gallium arsenide, Si-on-As substitution complexed with a Te-on-As substitution, charge 0, atom: Te with 4 Ga at 2.66 to 2.71 Å, part of the defect
functional: r²SCAN ΔSCF
remark: such values missed their lab check, which had only other elements; one k-point can split like atoms by about 0.3 eV
Te 3d core-level binding energy shift relative to substitutional Te on the As site in charge state +1: -0.28 eV
Te 3d initial-state CLS vs. Te_As (q = +1): -0.27 eV
final-state contribution to the Te 3d core-level shift relative to Te on the As site in charge state +1: -0.01 eV